Calculated properties

- non-crystalline HfO2 with 6.7 surface OH groups per square nanometer, reaction O-H* + GaCl3 → O-GaCl2* + HCl, lateral cell area 1.19 nm², under 10 Pa of gas: transition-state theory on r2SCAN+rVV10 (remark: this method missed its lab check on sticking probabilities; a lower path may exist; an upper limit; includes a surface proton's move; one patch of a glass that a learned potential made; the products lie above the transition state; the saddle covers only an earlier part of the step; with estimated vibrations) Arrhenius activation energy at 250 °C, relative to the adsorbed state 1.19 eV, base-10 logarithm of the Arrhenius A factor for reaction from the adsorbed precursor state in s⁻¹ at 250 °C 12.3, log10 of the rate constant from the adsorbed state in s⁻¹ at 250 °C 0.8
- amorphous MoO3, OH coverage 4.1 nm⁻² (native MoOx model), reaction O-H* + MoO2Cl2 → O-MoO2Cl* + HCl at a full inhibitor layer of bis(dimethylamino)dimethylsilane (bound by SiMe2(NMe2)2 + H* → SiC4H12N* + C2H7N; 2.0 per nm²), less one molecule per cell,, lateral cell area 1.46 nm², under 10 Pa of gas: transition-state theory on rev-vdW-DF2//r2SCAN+rVV10 (remark: not checked against measurements; one patch of a glass that a learned potential made; with estimated vibrations) Arrhenius activation energy at 400 °C, relative to the adsorbed state 0.23 eV, log10 of the rate constant from the adsorbed state in s⁻¹ at 400 °C 10.3, log10(k_rev/s⁻¹) at 400 °C 10.2, log10 of the fraction of impinging molecules that react at 400 °C -3.0
- clean C54-TiSi2(001), reaction HfCl4 → HfCl3* + Cl* at a full inhibitor layer of pyridine (bound by pyridine → C5H4N* + H*; 3.8 per nm²), less one molecule per cell,, lateral cell area 1.57 nm², under 10 Pa of gas: transition-state theory on r2SCAN+rVV10 (remark: not checked against measurements; a higher saddle may lie on the way; the slab has a lower form; with estimated vibrations) Arrhenius activation energy at 250 °C, relative to the adsorbed state 1.58 eV, log10 of the rate constant from the adsorbed state in s⁻¹ at 250 °C -2.1, log10(r_fwd / s⁻¹) per site at 250 °C, reverse reaction neglected -2.1
- clean TiN(100), reaction [CH3O3S]* + Mo(CO)6 → [CH3O3S]Mo(CO)5* + CO at a full inhibitor layer of methanesulfonic acid (bound by MeSO3H → CH3SO3* + ½ H2; 5.6 per nm²), less one molecule per cell,, lateral cell area 1.78 nm², under 10 Pa of gas: transition-state theory on optB88-vdW//r2SCAN+rVV10 (remark: not checked against measurements; with estimated vibrations) Arrhenius activation energy at 250 °C, relative to the adsorbed state 1.35 eV, log10 of the rate constant from the adsorbed state in s⁻¹ at 250 °C -2.3, log10(k_rev/s⁻¹) at 250 °C 4.7, Arrhenius activation energy of the gaseous product's desorption step, 250 °C 0.93 eV, decadic logarithm of the rate constant for release of the gaseous product from the surface in s⁻¹ at 250 °C 8.4, log10 of the fraction of impinging molecules that react at 250 °C -10.3